Calculated properties

Compound	Space group	Theory	Heat of formation [eV/atom]	expt.
columbite-type magnesium metavanadate	Pbcn, #60	r2SCAN+rVV10	-2.71	MgV2O6 (C2/m): formation enthalpy -2208.3 kJ/mol (298 K)